With RPA@PBEsol//r2SCAN+rVV10, we obtain for TiCl4 adsorbed on unpassivated 4H-SiC(11-20) (coverage 0.93 per nm², intact) (remark: not checked against measurements) an adsorption energy (negative if bound) of -2.88 eV. With r2SCAN+rVV10, we obtain for HexSH adsorbed on amorphous Si2N2O with 1.7 NH2, 3.4 OH and 3.4 NH per nm² (coverage 0.85 per nm², intact) (remark: not checked against measurements; one small patch, and a learned potential made the glass; the surface is metastable, as it has a lower form) an adsorption energy (negative if bound) of -0.81 eV.